Calculated properties

transition-state theory on optB88-vdW//r²SCAN+rVV10 run on amorphous SiO2 with 4.1 F per nm², reaction Ru(tmm)(CO)3 → Ru(tmm)(CO)2* + CO (Ru(tmm)(CO)3 = tricarbonyl(trimethylenemethane)ruthenium), 1.45 nm² cell, gas at 10 Pa (remark: not checked against measurements; one patch of a glass that a learned potential made; the slab has a lower form) finished: base-10 logarithm of the product desorption rate constant in s⁻¹ at 250 °C = 13.0